DFT results

Task: estimate the GGA-PBEsol result for the RhNiAl2 (110) surface [P4/mmm] (6.3 Å film).
Answer: electron work function 4.84 eV

Task: estimate the PBE+D3(BJ) result for ZrMoS3Te [P3m1].
Answer: enthalpy of formation -1.01 eV per atom

Q: What does revPBE give for MnCr2O4 [I4_1md]?
A: The maximum local spin moment is 3.745 μB.

Task: estimate the GGA-PBEsol result for Cd4SSeTe2 [Cm].
Answer: K_0 47 GPa

Task: estimate the GGA-PBEsol result for Si substituting for Ga (site 2 of 3) in Ga3AsSb2 [Cmc21] (8.33% Si).
Answer: computed occupied-unoccupied gap 0.000 eV

Q: What does r2SCAN+D3(BJ) give for the ZrTiO4 (110) surface [C2/m] (11.0 Å film)?
A: The EA is 3.64 eV.

Q: What does DFT-LDA give for Co2PdNi2 [I4mm]?
A: The enthalpy of formation is 0.06 eV per atom.

Task: estimate the GGA-PBEsol result for In2GaAlSb4 [Pmm2].
Answer: lattice parameter along the a axis 4.467 Å, lattice parameter b 8.938 Å and unit-cell parameter c 6.336 Å

Q: What does PBE+D3(BJ) give for Bi2Sb4Se2Te7 [C2/m]?
A: The lattice parameter along the a axis is 22.13 Å, the lattice parameter b is 4.251 Å, the unit-cell parameter c is 10.20 Å, the density is 6.983 g/cm³, the average nearest-neighbour interatomic distance is 3.009 Å and the β (conventional cell) is 104.1 degrees.

Q: What does DFT-LDA give for Co2SiGe [P4/mmm]?
A: The electronic density of states near the Fermi level (within about 0.4 eV) is 0.667 states/eV per atom, the near-E_F spin polarization is -32.75 % and the maximum local spin moment is 0.616 μB.

Q: What does LAK give for the Li2GeO3 (100) surface [Cmc2_1] (14.5 Å film)?
A: The ionisation energy is 6.57 eV.

Q: What does CHGNet 0.3.0 (machine-learned potential) give for Fe4SiGeO8 [F-43m]?
A: The speed of sound (shear waves, polycrystal) is 2.310 km/s and the θ_D from the mean sound velocity is 352.8 K.